Calculated properties

harmonic transition-state theory on r²SCAN+rVV10//rev-vdW-DF2 run on CH3C(C)CHCC(ads) → CH3C(C)CHC(ads) + C(ads) on Ru(0001) (remark: the same calculation in rev-vdW-DF2 missed its lab check on barriers) finished: log10 of the forward rate constant in s⁻¹ (200 °C) = 0.1, log10 of the forward rate constant in s⁻¹ (300 °C) = 2.4, log10 of the forward rate constant in s⁻¹ (400 °C) = 4.0, log10 of the backward rate constant in s⁻¹ (300 °C, per site at unit coverages) = -3.4
harmonic transition-state theory on RPBE//rev-vdW-DF2 run on CH3NC(CH3)NCH2 ligand detachment from Ir(CH3NC(CH3)NCH2)(CO)2* to give Ir(CO)2* and CH3NC(CH3)NCH2* on the Al/Ir termination of IrAl(110) finished: log10 of the forward rate constant in s⁻¹ (200 °C) = 5.3, log10 of the forward rate constant in s⁻¹ (300 °C) = 6.5, log10 of the forward rate constant in s⁻¹ (400 °C) = 7.4, log10 of the backward rate constant in s⁻¹ (300 °C, per site at unit coverages) = -0.8
harmonic transition-state theory on rev-vdW-DF2 run on C2H6* dissociation to C2H5* + H* at the (111) surface of iridium (remark: this method missed its lab check on barriers) finished: log10 of the forward rate constant in s⁻¹ (200 °C) = 7.2, log10 of the forward rate constant in s⁻¹ (300 °C) = 7.9, log10 of the forward rate constant in s⁻¹ (400 °C) = 8.5, log10 of the backward rate constant in s⁻¹ (300 °C, per site at unit coverages) = 7.1, log10 of the reaction probability per collision from the gas (300 °C) = -4.0
harmonic transition-state theory on optB88-vdW//rev-vdW-DF2 run on reaction Rh(cod)(Cp)* → Rh(cyclo[CCHCHCHCH])(cod)* + H* on Rh(111) precovered with 5.1 H per nm², 1.57 nm² cell, cod: 1,5-cyclooctadiene (remark: the same calculation in rev-vdW-DF2 missed its lab check on clean surfaces' barriers; the barrier may be too high, as the path starts above the reactants' lowest state; may be too fast, as any rise to the separated fragments isn't counted) finished: log10 of the forward rate constant in s⁻¹ (200 °C) = 10.7, log10 of the forward rate constant in s⁻¹ (300 °C) = 11.1, log10 of the forward rate constant in s⁻¹ (400 °C) = 11.4
harmonic transition-state theory on RPBE//rev-vdW-DF2 run on surface dissociation step H2(ad) → 2 H(ad) on molybdenum(110) with a pre-existing oxygen coverage of 8.0 atoms per nm², cell cross-section 1.12 nm^2 (remark: getting through the layer probably has a higher barrier) finished: log10 of the forward rate constant in s⁻¹ (200 °C) = 9.8, log10 of the forward rate constant in s⁻¹ (300 °C) = 9.9, log10 of the forward rate constant in s⁻¹ (400 °C) = 10.0, log10 of the backward rate constant in s⁻¹ (300 °C, per site at unit coverages) = 7.2, log10 of the reaction probability per collision from the gas (300 °C, if the layer doesn't block it) = -3.0
harmonic transition-state theory on optB88-vdW//rev-vdW-DF2 run on reaction Al(dmap)(CH3)* → Al(CH3)* + dmap* on Al/Ni-terminated NiAl(110), dmap: 1-dimethylamino-2-propoxide (remark: the same calculation in rev-vdW-DF2 missed its lab check on barriers; no saddle was found on the path) finished: log10 of the forward rate constant in s⁻¹ (200 °C) = 4.9, log10 of the forward rate constant in s⁻¹ (300 °C) = 6.6, log10 of the forward rate constant in s⁻¹ (400 °C) = 7.8, log10 of the backward rate constant in s⁻¹ (300 °C, per site at unit coverages) = 12.2
harmonic transition-state theory on optB88-vdW//rev-vdW-DF2 run on the reaction P2* → 2 P* on Si-terminated MnP-type RhSi(011) (axes b < a < c) (remark: the same calculation in rev-vdW-DF2 missed its lab check on barriers) finished: log10 of the forward rate constant in s⁻¹ (200 °C) = 8.7, log10 of the forward rate constant in s⁻¹ (300 °C) = 9.5, log10 of the forward rate constant in s⁻¹ (400 °C) = 10.0, log10 of the backward rate constant in s⁻¹ (300 °C, per site at unit coverages) = 8.7
harmonic transition-state theory on rev-vdW-DF2 run on surface reaction H2O* → OH* + H* on the Ni-terminated δ-Ni2Si(100) surface (axes b < a < c) (remark: this method missed its lab check on barriers) finished: log10 of the forward rate constant in s⁻¹ (200 °C) = 3.1, log10 of the forward rate constant in s⁻¹ (300 °C) = 4.7, log10 of the forward rate constant in s⁻¹ (400 °C) = 5.8, log10 of the backward rate constant in s⁻¹ (300 °C, per site at unit coverages) = 2.6, log10 of the reaction probability per collision from the gas (300 °C) = -4.9
harmonic transition-state theory on rev-vdW-DF2 run on CH2CHCH2* + O* -> CH2CHCH* + OH* on Ni (111) (remark: this method missed its lab check on barriers) finished: log10 of the forward rate constant in s⁻¹ (200 °C, per site at unit coverages) = 1.1, log10 of the forward rate constant in s⁻¹ (300 °C, per site at unit coverages) = 3.2, log10 of the forward rate constant in s⁻¹ (400 °C, per site at unit coverages) = 4.7, log10 of the backward rate constant in s⁻¹ (300 °C, per site at unit coverages) = 4.9
harmonic transition-state theory on rev-vdW-DF2 run on MoO2(NH3)Cl* decomposition to MoO2(NH2)Cl* + H* over Mo/N-terminated β-Mo2N(001) (remark: this method missed its lab check on barriers) finished: log10 of the forward rate constant in s⁻¹ (200 °C) = 8.4, log10 of the forward rate constant in s⁻¹ (300 °C) = 9.0, log10 of the forward rate constant in s⁻¹ (400 °C) = 9.5, log10 of the backward rate constant in s⁻¹ (300 °C, per site at unit coverages) = -1.1
harmonic transition-state theory on optB88-vdW//rev-vdW-DF2 run on the reaction Al(CH3)2Cl* + CoCl2* → Al(CH3)2Cl2* + CoCl* on Al/Co-terminated CoAl(110) (remark: the same calculation in rev-vdW-DF2 missed its lab check on barriers; close to its periodic image, so may depend on the cell's size; only an estimate, as no saddle converged) finished: log10 of the forward rate constant in s⁻¹ (200 °C, per site at unit coverages) = 10.0, log10 of the forward rate constant in s⁻¹ (300 °C, per site at unit coverages) = 10.4, log10 of the forward rate constant in s⁻¹ (400 °C, per site at unit coverages) = 10.7
harmonic transition-state theory on optB88-vdW//rev-vdW-DF2 run on reaction Ti(CH3CH(CH3)O)(NH2)* → Ti(CH3CH(CH3)O)(NH)* + H* on N/Ti-terminated TiN(100) (remark: the same calculation in rev-vdW-DF2 missed its lab check on barriers; the barrier may be too low, as DFT didn't follow the whole path) finished: log10 of the forward rate constant in s⁻¹ (200 °C) = 5.1, log10 of the forward rate constant in s⁻¹ (300 °C) = 6.5, log10 of the forward rate constant in s⁻¹ (400 °C) = 7.4, log10 of the backward rate constant in s⁻¹ (300 °C, per site at unit coverages) = 10.5
harmonic transition-state theory on optB88-vdW//rev-vdW-DF2 run on the reaction MoH2Cp2* → MoH2(cyclo[CCHCHCHCH])(Cp)* + H* on Si-terminated hexagonal MoSi2(10-11) (remark: the same calculation in rev-vdW-DF2 missed its lab check on barriers) finished: log10 of the forward rate constant in s⁻¹ (200 °C) = 2.6, log10 of the forward rate constant in s⁻¹ (300 °C) = 4.2, log10 of the forward rate constant in s⁻¹ (400 °C) = 5.4, log10 of the backward rate constant in s⁻¹ (300 °C, per site at unit coverages) = -7.3, log10 of the reaction probability per collision from the gas (300 °C) = -1.5
harmonic transition-state theory on optB88-vdW//rev-vdW-DF2 run on reaction Pt(Cp)* → Pt(cyclo[CCHCHCHCH])* + H* on Si-terminated PtSi(011) (axes b < a < c) (remark: the same calculation in rev-vdW-DF2 missed its lab check on barriers; the barrier may be too low, as DFT didn't follow the whole path) finished: log10 of the forward rate constant in s⁻¹ (200 °C) = 5.5, log10 of the forward rate constant in s⁻¹ (300 °C) = 7.0, log10 of the forward rate constant in s⁻¹ (400 °C) = 8.0, log10 of the backward rate constant in s⁻¹ (300 °C, per site at unit coverages) = 3.7
harmonic transition-state theory on optB88-vdW//rev-vdW-DF2 run on CH3C* + O* -> CH2C* + OH* on Co (0001) (remark: the same calculation in rev-vdW-DF2 missed its lab check on barriers) finished: log10 of the forward rate constant in s⁻¹ (200 °C, per site at unit coverages) = -0.7, log10 of the forward rate constant in s⁻¹ (300 °C, per site at unit coverages) = 1.6, log10 of the forward rate constant in s⁻¹ (400 °C, per site at unit coverages) = 3.3, log10 of the backward rate constant in s⁻¹ (300 °C, per site at unit coverages) = 6.3
harmonic transition-state theory on RPBE//rev-vdW-DF2 run on dissociation of an adsorbed C6 chain into 2 adsorbed CCC fragments on the Si-terminated TaSi2(10-12) surface, chain-C6: a chain of bare carbon atoms (remark: the surface itself rearranges; a much lower path may exist) finished: log10 of the forward rate constant in s⁻¹ (200 °C) = -1.5, log10 of the forward rate constant in s⁻¹ (300 °C) = 1.3, log10 of the forward rate constant in s⁻¹ (400 °C) = 3.3, log10 of the backward rate constant in s⁻¹ (300 °C, per site at unit coverages) = -2.3
harmonic transition-state theory on r²SCAN+rVV10//rev-vdW-DF2 run on reaction AlH(acac)* → Al(acac)* + H* on Cu(111), acac: acetylacetonate (remark: the same calculation in rev-vdW-DF2 missed its lab check on barriers) finished: log10 of the forward rate constant in s⁻¹ (200 °C) = 10.8, log10 of the forward rate constant in s⁻¹ (300 °C) = 11.2, log10 of the forward rate constant in s⁻¹ (400 °C) = 11.5, log10 of the backward rate constant in s⁻¹ (300 °C, per site at unit coverages) = 10.7
harmonic transition-state theory on r²SCAN+rVV10//rev-vdW-DF2 run on reaction acac* → CH3C(O)CHC(CH2)O* + H* on Al-terminated θ-CuAl2(001), acac: acetylacetonate (remark: the same calculation in rev-vdW-DF2 missed its lab check on barriers; the surface itself rearranges) finished: log10 of the forward rate constant in s⁻¹ (200 °C) = 0.5, log10 of the forward rate constant in s⁻¹ (300 °C) = 2.5, log10 of the forward rate constant in s⁻¹ (400 °C) = 4.0, log10 of the backward rate constant in s⁻¹ (300 °C, per site at unit coverages) = 2.3
harmonic transition-state theory on rev-vdW-DF2 run on the reaction CH3* → CH2* + H* on Ni/Si-terminated NiSi(010) (axes b < a < c) (remark: this method missed its lab check on barriers) finished: log10 of the forward rate constant in s⁻¹ (200 °C) = -1.4, log10 of the forward rate constant in s⁻¹ (300 °C) = 1.0, log10 of the forward rate constant in s⁻¹ (400 °C) = 2.7, log10 of the backward rate constant in s⁻¹ (300 °C, per site at unit coverages) = 0.6
harmonic transition-state theory on r²SCAN+rVV10//rev-vdW-DF2 run on MoCl5(a) + Si(a) → MoCl4(a) + SiCl(a) on Mo5Si3(110) (Si-terminated) (remark: the same calculation in rev-vdW-DF2 missed its lab check on barriers; further bonds break past the saddle) finished: log10 of the forward rate constant in s⁻¹ (200 °C, per site at unit coverages) = 0.7, log10 of the forward rate constant in s⁻¹ (300 °C, per site at unit coverages) = 2.9, log10 of the forward rate constant in s⁻¹ (400 °C, per site at unit coverages) = 4.4
harmonic transition-state theory on r²SCAN+rVV10//rev-vdW-DF2 run on the reaction BBB* → B2* + B* on Ru/Si-terminated CsCl-type RuSi(110) (remark: the same calculation in rev-vdW-DF2 missed its lab check on barriers; the surface itself rearranges; the saddle has no imaginary mode on a rigid slab) finished: log10 of the forward rate constant in s⁻¹ (200 °C) = -1.8, log10 of the forward rate constant in s⁻¹ (300 °C) = 0.9, log10 of the forward rate constant in s⁻¹ (400 °C) = 2.7